Computed values

| compound | symmetry | experiment | functional | result |
|---|---|---|---|---|
| W$_7$Rb$_{16}$O$_{29}$ | #1 | - | r²SCAN | crystal density 4.55 g/cm3; ΔE vs. competing phases 41 meV/atom; atomization energy per atom 5.16 eV/atom |
| Ir$_7$Ca$_4$As$_6$ | #229 | - | r²SCAN | crystal density 11.20 g/cm3; ΔE vs. competing phases 8 meV/atom; atomization energy per atom 5.17 eV/atom; N(E$_F$) 0.45 per eV per atom |
| monoclinic Cu2SiS3 | Cc | density = 3.63 g/cm³ (low-temperature) | r²SCAN | crystal density 4.00 g/cm3; ΔE vs. competing phases 6 meV/atom; atomization energy per atom 4.10 eV/atom |
| BeMgS$_2$ | #122 | - | r2SCAN+rVV10 | crystal density 2.24 g/cm3; ΔE vs. competing phases 76 meV/atom; atomization energy per atom 4.36 eV/atom |
| Ta4FeCo3Ge4 | P-43m | - | r²SCAN | crystal density 11.29 g/cm3; ΔE vs. competing phases 41 meV/atom; atomization energy per atom 5.90 eV/atom; N(E$_F$) 0.14 per eV per atom |
| V$_7$Ni$_8$BiSr$_2$Ba$_2$O$_{32}$ | #1 | - | r2SCAN+U | crystal density 5.19 g/cm3; ΔE vs. competing phases 28 meV/atom |
| PdCd$_7$Ag$_{16}$Ge$_8$S$_{32}$ | #1 | - | HSEsol | crystal density 4.96 g/cm3; ΔE vs. competing phases 21 meV/atom |
| Sb$_7$Te | #160 | - | r2SCAN+rVV10 | crystal density 6.45 g/cm3; ΔE vs. competing phases 89 meV/atom; atomization energy per atom 2.70 eV/atom; N(E$_F$) 0.52 per eV per atom |